DFT results

Mg3La, (0001) film, roughly 8 Å in thickness, outermost La sites occupied by Cd; PBEsol; work function 3.44 eV
MnCo4Al5 [P4/mmm, No. 123], (110) slab, slab thickness = 4.0 Å; PBEsol; density of states within about 0.2 eV of the Fermi level 1.272 states/eV per atom; spin polarisation near the Fermi level -40.09 %; largest spin moment on one atom 2.920 μB
H3CuZnO3Cl [P21/m, No. 11], neutral H_i, 36-atom cell, chemical potentials of the pure elements; r²SCAN+D3(BJ); formation energy 0.48 eV
CaZn4Si3 [P4/mmm], neutral Zn vacancy, 32-atom cell; BEEF-vdW; density of states within about 0.4 eV of the Fermi level 0.227 states/eV per atom
NbV2C2 [R-3m, No. 166], (11-20) slab, slab thickness = 10.5 Å; r²SCAN; surface energy 3.26 J/m2
Ru2Ni3Cu2 [R-3m, No. 166]; PBEsol+DMFT; largest lasting moment of a d shell in the paramagnet 0.328 μB; largest instantaneous moment of a d shell 1.577 μB
beta-magnesium orthosilicate, Bi_Mg (site 1 of 3), 1 out of 8; r²SCAN; substitution energy 8.38 eV
BaMgAg2In2 [C2/m], Sr substituting for Ba, 1 in 4; r²SCAN; lattice constant a 8.249 Å; lattice constant b 4.771 Å; lattice constant c 7.996 Å; mean distance from the doped site to its 14 nearest neighbours 3.764 Å; change in volume per atom -1.567 %
3R-silver indium oxide, Ca_In, 1 out of 7; r²SCAN; net spin moment of the cell 1 μB; largest spin moment on one atom 0.076 μB
Sc3NO3 [P21/m, No. 11]; MACE-MPA-0 (machine-learned potential); volume 11.7 Å³/atom
Ba4Ag2N, (010) film, around 12 Å in thickness, indices relative to the ordered structure's axes, outermost Ba exchanged for Pb; PBEsol; mean distance to the nearest neighbour 2.600 Å; height between the outermost atoms 10.25 Å; distance from a replaced site to the nearest atom of the rest of the film 2.299 Å
zinc-blende Si0.5Ge0.5, Re_Si, 1 out of 27; r²SCAN+rVV10; net spin moment of the cell 1 μB; largest spin moment on one atom 0.657 μB
Ba2Zn2GeSn [P-6m2]; r²SCAN; volume 29.7 Å³/atom
MgHfZn11 [P-1, No. 2], Cd_Zn (site 5 of 7), 1 out of 22; r²SCAN; density of states within about 0.4 eV of the Fermi level 0.221 states/eV per atom
SnBiSe [P3m1, No. 156], sheet, thickness 1 layer; rVV10 (remark: doubtful); work function 3.63 eV
SrUO4 [R-3m], (11-20) surface, 7.8 Å film; PBEsol+U; electron affinity 2.24 eV
FeMn2S4 [Cm], neutral Fe vacancy, 28-atom cell; PBEsol+DMFT; largest lasting moment of a d shell in the paramagnet 3.789 μB; largest instantaneous moment of a d shell 3.936 μB
TmAuSn [F-43m], (110) surface, 4.7 Å film; PBEsol+SOC; work function 3.49 eV
Hg2ZnTe3 [P3m1, No. 156], In_Hg (site 1 of 2), 1 out of 8; HSE06; calculated widest gap near the Fermi level 0.361 eV; calculated gap between filled and empty levels 0.000 eV
KZnP, (11-20) film, around 10 Å in thickness, indices relative to the ordered structure's axes, outermost K exchanged for Na; HSE06; calculated smallest direct gap 1.925 eV
MgHf2Zr [P4mm, No. 99], In_Mg, 1 out of 9; PBEsol; density of states within about 0.4 eV of the Fermi level 0.874 states/eV per atom
monoclinic gallium telluride, sheet, layer count 2; r²SCAN+D3(BJ); hole mass (harmonic mean over directions) 0.494 m_e
Ta5Ni8 [R-3m], (10-11) surface, 4.1 Å film; vdW-DF3-opt2; density of states within about 0.2 eV of the Fermi level 1.240 states/eV per atom
Ti3Ru4Al [I4/mmm, No. 139]; HSE06 (remark: doubtful: it includes the strain energy of another functional's geometry); formation energy -1.04 eV/atom